compound; symmetry; case; theory; remark; result
TaPt(110) surface; Cmcm, No. 63; 8.1 Å film; DFT (PBEsol); -; average DOS within approximately ±0.2 eV of the Fermi level 0.868 states/eV per atom
Ti5Sb3(101) surface; I4/mcm, No. 140; 7.2 Å film; MS-B86bl; -; average DOS within approximately ±0.2 eV of the Fermi level 0.971 states/eV per atom
Ru4Pt3(110) surface; I4/mmm, No. 139; 5.7 Å film; HSE06 hybrid DFT; -; average DOS within approximately ±0.2 eV of the Fermi level 0.771 states/eV per atom
CrB-type NbB(100) surface; Cmcm, No. 63; 6.6 Å film; r2SCAN+D3(BJ)-ATM; -; average DOS within approximately ±0.2 eV of the Fermi level 0.639 states/eV per atom
SrPtZn(100) surface; P4/nmm, No. 129; 8.7 Å film; r2SCAN+SOC; doubtful; average DOS within approximately ±0.2 eV of the Fermi level 0.368 states/eV per atom
SrMg2AuGa(100) surface; I4mm, No. 107; 6.6 Å film; HSE06 hybrid DFT; -; average DOS within approximately ±0.2 eV of the Fermi level 0.469 states/eV per atom
AuCu2Zn(110) surface; Pmmm, No. 47; 8.7 Å film; HSE06 hybrid DFT; -; average DOS within approximately ±0.2 eV of the Fermi level 0.255 states/eV per atom
NbMoS2Se2; Cm; -; rVV10; -; "average DOS within approximately ±0.2 eV of the Fermi level 0.617 states/eV per atom; polycrystalline shear modulus in the Voigt-Reuss-Hill approximation 31.25 GPa; polycrystalline Young's modulus (Hill) 78.30 GPa; Poisson's ratio (Voigt–Reuss–Hill average) 0.253"
TiCoNi2Al2; -; slab model of the (010) surface, about 12 Å thick (on the ordered crystal's own axes), with Cu for the outermost Al; r2SCAN meta-GGA; -; average DOS within approximately ±0.2 eV of the Fermi level 0.638 states/eV per atom
V7Co6; -; (10-11) film, about 8 Å thick; DFT (PBEsol); doubtful: the cells may be in different spin or electronic states, so their differences needn't come from the stated change; average DOS within approximately ±0.2 eV of the Fermi level 1.509 states/eV per atom
Ti4SnPN2(11-20) surface; P-6m2, No. 187; 6.2 Å film; rev-vdW-DF2; -; average DOS within approximately ±0.2 eV of the Fermi level 0.563 states/eV per atom
TaMoSi; -; slab model of the (010) surface, about 12 Å thick ({100} on the underlying tetragonal axes); r2SCAN meta-GGA; -; average DOS within approximately ±0.2 eV of the Fermi level 0.748 states/eV per atom
Li2Ta3N5(001) surface; C2/m, No. 12; 9.6 Å film; DFT (PBEsol); -; average DOS within approximately ±0.2 eV of the Fermi level 0.224 states/eV per atom
LaNiCuSi2(100) surface; I-4m2, No. 119; 6.1 Å film; HSE06 hybrid DFT; -; average DOS within approximately ±0.2 eV of the Fermi level 0.472 states/eV per atom
Ir2CuZn(110) surface; P4mm, No. 99; 3.8 Å film; BEEF-vdW; -; average DOS within approximately ±0.2 eV of the Fermi level 1.219 states/eV per atom
Sc3CoZn2; P4/mmm, No. 123; -; BEEF-vdW; -; "average DOS within approximately ±0.2 eV of the Fermi level 0.718 states/eV per atom; spin polarisation in the vicinity of the Fermi level 3.75 %; highest spin magnetic moment among all atomic sites 0.777 Bohr magnetons"
V8Ir; I4/mmm, No. 139; -; HISS; -; average DOS within approximately ±0.2 eV of the Fermi level 0.853 states/eV per atom
TiVC(110) surface; I4_1md, No. 109; 4.3 Å film; vdW-DF-cx; -; average DOS within approximately ±0.2 eV of the Fermi level 0.720 states/eV per atom
V5Cr4Ni(101) surface; P4/mmm, No. 123; 5.7 Å film; DFT-LDA; -; average DOS within approximately ±0.2 eV of the Fermi level 1.165 states/eV per atom
BaCaLa; P4/nmm; -; DFT-LDA; -; average DOS within approximately ±0.2 eV of the Fermi level 1.422 states/eV per atom
Mg2Sc2Pt3; R-3m, No. 166; -; HSE06 hybrid DFT; -; average DOS within approximately ±0.2 eV of the Fermi level 0.470 states/eV per atom
eta-Ti3N2; -; -; HSE06 hybrid DFT; -; average DOS within approximately ±0.2 eV of the Fermi level 0.268 states/eV per atom
Y2TeS; P63/mmc; (11-20) surface, 8.0 Å film; HSE06 hybrid DFT; -; average DOS within approximately ±0.2 eV of the Fermi level 0.458 states/eV per atom
MgFeRhPt(110) surface; F-43m, No. 216; 6.4 Å film; r2SCAN meta-GGA; -; "average DOS within approximately ±0.2 eV of the Fermi level 0.519 states/eV per atom; spin polarisation in the vicinity of the Fermi level -45.71 %; highest spin magnetic moment among all atomic sites 3.501 Bohr magnetons"
Rh5Cu(110) surface; P4/mmm, No. 123; 5.7 Å film; r2SCAN meta-GGA; -; average DOS within approximately ±0.2 eV of the Fermi level 1.697 states/eV per atom
Ti2ZnAl; P4/mmm; (110) surface, 3.9 Å film; MS1; -; average DOS within approximately ±0.2 eV of the Fermi level 1.553 states/eV per atom
Ru2PtAl3(101) surface; P4/mmm, No. 123; 5.7 Å film; r2SCAN meta-GGA; doubtful; average DOS within approximately ±0.2 eV of the Fermi level 0.613 states/eV per atom
MgHf2Ni2; -; slab model of the (100) surface, about 7 Å thick (on the ordered crystal's own axes), with Zr for the outermost Hf; HISS; -; average DOS within approximately ±0.2 eV of the Fermi level 0.558 states/eV per atom
RuCuO4(010) surface; P2_1/c, No. 14; 8.7 Å film; MS-PBEl; -; average DOS within approximately ±0.2 eV of the Fermi level 0.520 states/eV per atom
TiCoNiZn(100) surface; I-4m2, No. 119; 7.7 Å film; DFT (PBEsol); -; average DOS within approximately ±0.2 eV of the Fermi level 0.808 states/eV per atom
Ti4Ir3(001) surface; P-1, No. 2; 11.7 Å film; HSE06 hybrid DFT; -; average DOS within approximately ±0.2 eV of the Fermi level 0.578 states/eV per atom
Ba5ZnIn2(010) surface; Pbam, No. 55; 7.1 Å film; SOGGA; -; average DOS within approximately ±0.2 eV of the Fermi level 0.911 states/eV per atom